Calculated properties

formula  symmetry  case  method  valence band maximum below the vacuum level [eV]
BaCrO4  I41/amd  (110) surface, 11.1 Å film  AM05  6.41
Zn5MgO6(100) slab  #12  film 19.1 angstroms in thickness  GGA-PBEsol  5.14
RhAgRb2Cl6(110) slab  #225  film 7.0 angstroms in thickness  HSE  7.02
AuCsTe2Se(110) slab  #15  film 11.6 angstroms in thickness  DFT-LDA  4.19
Pb5S2SeTe2(010) slab  #12  film 8.7 angstroms in thickness  HISS  5.19
In2GeSTe2(11-20) slab  #156  film 4.1 angstroms in thickness  HSE  5.25
AlIn2AsSb2(100) slab  #119  film 6.6 angstroms in thickness  GGA-PBEsol  4.72
InHg2Se(010) slab  #12  film 10.2 angstroms in thickness  r²SCAN  4.63
AlBAs2(11-20) slab  #160  film 3.7 angstroms in thickness  GGA-PBEsol  5.42
palladium selenite  -  nanosheet  r²SCAN  5.12
PbLiCsSe2  -  (001) slab, around 10 Å in thickness, indices relative to the ordered structure's axes, outermost Cs exchanged for Tl  HSE12  5.12
TaNiO4(110) slab  #109  film 11.6 angstroms in thickness  r2SCAN+rVV10  7.68